phosphosilicate glass (PSG) with P:Si = 1:8 (Si32P4O74 model), reaction P-O + H2 → P-H + H-O of one molecule with one P-O bond, at one 1.59 Å bond picked as typical, with the attacked P bonded to 4 O, and the leaving O to 2 P at an angle of 133° to the bond, in the product by r2SCAN+rVV10 (remark: the glass is a bond-switching model) -> P–O distance (attacked atom to leaving atom) 3.02 Å, distance between the attacked P and the attacking H of the molecule 1.39 Å, d(H_attacking–H_transferred) 2.45 Å, d(O_leaving–H_transferred) 1.02 Å
borophosphosilicate glass with a 3:2:14 molar ratio of boron to phosphorus to silicon (model composition Si28B6P4O75), reaction P-O + NH3 → P-NH2 + H-O of one molecule with one P-O bond, at one 1.58 Å bond picked for a low transition state and for a low product, with the attacked P bonded to 4 O, and the leaving O to 1 P and 1 Si at an angle of 122° to the bond, with the molecule beside it, before it reacts by r2SCAN+rVV10 (remark: the glass is a bond-switching model; other bonds change too) -> P–O distance (attacked atom to leaving atom) 1.58 Å, P–N_mol distance at the attacked P 3.75 Å, distance d(N–H) between the molecule's N and the H being transferred 1.03 Å, d(O_leaving–H_transferred) 3.55 Å